Task: estimate the r2SCAN result for CaSc4Cu5 (#123).
Answer: CIELAB lightness L* 71, CIELAB a* 7, CIE 1976 b* coordinate 16 and colour coordinate C* (CIELAB) 17

Q: What does r2SCAN give for palladium (#139)?
A: The CIELAB lightness L* is 88, the CIELAB a* is 2, the CIE 1976 b* coordinate is 5 and the colour coordinate C* (CIELAB) is 5.

Task: estimate the r2SCAN result for Ta5CrMn4 (#123).
Answer: CIELAB lightness L* 80, CIELAB a* 0.00, CIE 1976 b* coordinate -2 and colour coordinate C* (CIELAB) 2

Q: What does r2SCAN give for Sr2Pd4In3Sn (P-4m2)?
A: The CIELAB lightness L* is 88, the CIELAB a* is -4, the CIE 1976 b* coordinate is 17 and the colour coordinate C* (CIELAB) is 18.

Task: estimate the r2SCAN result for SrMg2Si (P4/nmm).
Answer: CIELAB lightness L* 78, CIELAB a* -6, CIE 1976 b* coordinate -3 and colour coordinate C* (CIELAB) 7

Task: estimate the r2SCAN result for Y3RhPd2Sn3 (#189).
Answer: CIELAB lightness L* 74, CIELAB a* 2, CIE 1976 b* coordinate -1 and colour coordinate C* (CIELAB) 3

Task: estimate the r2SCAN result for Y4Ru3Zn (#123).
Answer: CIELAB lightness L* 77, CIELAB a* 0.00, CIE 1976 b* coordinate 8 and colour coordinate C* (CIELAB) 8

Q: What does r2SCAN give for Hf2Rh5Pt (#55)?
A: The CIELAB lightness L* is 72, the CIELAB a* is 16, the CIE 1976 b* coordinate is -11 and the colour coordinate C* (CIELAB) is 19.

Q: What does r2SCAN give for Ba2RhPdIn6 (Immm)?
A: The CIELAB lightness L* is 83, the CIELAB a* is -1, the CIE 1976 b* coordinate is 4 and the colour coordinate C* (CIELAB) is 4.

Task: estimate the r2SCAN result for TaCo3B2 (P6/mmm).
Answer: CIELAB lightness L* 80, CIELAB a* 0.00, CIE 1976 b* coordinate 3 and colour coordinate C* (CIELAB) 3

Task: estimate the r2SCAN result for La2Ni4Ga3Al (P-4m2).
Answer: CIELAB lightness L* 80, CIELAB a* 1, CIE 1976 b* coordinate 7 and colour coordinate C* (CIELAB) 7

Q: What does r2SCAN give for Hf2BN (#63)?
A: The CIELAB lightness L* is 76, the CIELAB a* is 5, the CIE 1976 b* coordinate is 10 and the colour coordinate C* (CIELAB) is 11.

Task: estimate the r2SCAN result for Ru2Rh3Pt3 (#71).
Answer: CIELAB lightness L* 91, CIELAB a* 0.00, CIE 1976 b* coordinate 2 and colour coordinate C* (CIELAB) 2

Task: estimate the r2SCAN result for BaMg3Zn (P63/mmc).
Answer: CIELAB lightness L* 82, CIELAB a* -1, CIE 1976 b* coordinate -2 and colour coordinate C* (CIELAB) 2

Task: estimate the r2SCAN result for Ti3Al5 (#139).
Answer: CIELAB lightness L* 79, CIELAB a* 1, CIE 1976 b* coordinate 2 and colour coordinate C* (CIELAB) 2

Q: What does r2SCAN give for Y2Fe3Ni (#166)?
A: The CIELAB lightness L* is 79, the CIELAB a* is 1, the CIE 1976 b* coordinate is 3 and the colour coordinate C* (CIELAB) is 4.

Q: What does r2SCAN give for YAg2Al2 (#129)?
A: The CIELAB lightness L* is 73, the CIELAB a* is 8, the CIE 1976 b* coordinate is 1 and the colour coordinate C* (CIELAB) is 9.

Task: estimate the r2SCAN result for YPd6Zn (P4/mmm).
Answer: CIELAB lightness L* 77, CIELAB a* -3, CIE 1976 b* coordinate -6 and colour coordinate C* (CIELAB) 7

Task: estimate the r2SCAN result for HfRhIrSn (#119).
Answer: CIELAB lightness L* 77, CIELAB a* 2, CIE 1976 b* coordinate -1 and colour coordinate C* (CIELAB) 2

Task: estimate the r2SCAN result for Ca2Ir2GaSn3 (#8).
Answer: CIELAB lightness L* 73, CIELAB a* 1, CIE 1976 b* coordinate 3 and colour coordinate C* (CIELAB) 3

Q: What does r2SCAN give for Mg3Rh2Ga4 (#12)?
A: The CIELAB lightness L* is 76, the CIELAB a* is 2, the CIE 1976 b* coordinate is 4 and the colour coordinate C* (CIELAB) is 4.

Task: estimate the r2SCAN result for BaPt2Al (#166).
Answer: CIELAB lightness L* 78, CIELAB a* 4, CIE 1976 b* coordinate 4 and colour coordinate C* (CIELAB) 6

Task: estimate the r2SCAN result for Ca3MgAu2 (Immm).
Answer: CIELAB lightness L* 86, CIELAB a* 0.00, CIE 1976 b* coordinate -1 and colour coordinate C* (CIELAB) 1

Q: What does r2SCAN give for Ca3AuGa3Sn2 (#189)?
A: The CIELAB lightness L* is 84, the CIELAB a* is -2, the CIE 1976 b* coordinate is 5 and the colour coordinate C* (CIELAB) is 5.

Q: What does r2SCAN give for Ba7Ir12B12 (#166)?
A: The CIELAB lightness L* is 71, the CIELAB a* is 0.00, the CIE 1976 b* coordinate is 1 and the colour coordinate C* (CIELAB) is 1.

Task: estimate the r2SCAN result for Nb3IrN (#63).
Answer: CIELAB lightness L* 80, CIELAB a* 1, CIE 1976 b* coordinate 2 and colour coordinate C* (CIELAB) 2

Task: estimate the r2SCAN result for BaMg4Ag4 (I4/m).
Answer: CIELAB lightness L* 87, CIELAB a* 0.00, CIE 1976 b* coordinate 2 and colour coordinate C* (CIELAB) 2

Task: estimate the r2SCAN result for CaCuAu3 (#107).
Answer: CIELAB lightness L* 79, CIELAB a* 4, CIE 1976 b* coordinate 7 and colour coordinate C* (CIELAB) 8

Q: What does r2SCAN give for CaRh2Ga2 (#129)?
A: The CIELAB lightness L* is 82, the CIELAB a* is 2, the CIE 1976 b* coordinate is 3 and the colour coordinate C* (CIELAB) is 4.

Q: What does r2SCAN+rVV10 give for La5GeS4 (#87)?
A: The CIELAB lightness L* is 57, the CIELAB a* is 4, the CIE 1976 b* coordinate is 1 and the colour coordinate C* (CIELAB) is 5.

Task: estimate the r2SCAN result for Hf5Ge4 (#193).
Answer: CIELAB lightness L* 77, CIELAB a* -1, CIE 1976 b* coordinate 5 and colour coordinate C* (CIELAB) 5

Q: What does r2SCAN give for BaZnSi (#47)?
A: The CIELAB lightness L* is 66, the CIELAB a* is 5, the CIE 1976 b* coordinate is -6 and the colour coordinate C* (CIELAB) is 8.